We ran r2SCAN meta-GGA on tetragonal Rh2FeMo (I4/mmm) and found that its ρλ along the worst axis is 8.68 ×10⁻¹⁶ Ω m² and its charge-current spin polarization Pj is -13 %.
When monoclinic Na2VSiO7C (P21/m) is calculated with HSE06 hybrid DFT, the theoretical Eg is 2.9 eV.
We ran r2SCAN meta-GGA on orthorhombic Cu3ErBa2O7 (Pmmm) and found that its shear modulus G is 65.9 GPa, its Young's modulus of elasticity is 169 GPa, its ν is 0.28, its density is 7.25 g/cm³, its B is 121 GPa and its AU is 0.55.
When trigonal AlInPbCl6 (P312) is calculated with r2SCAN meta-GGA, the r2SCAN gap without SOC is 3.48 eV.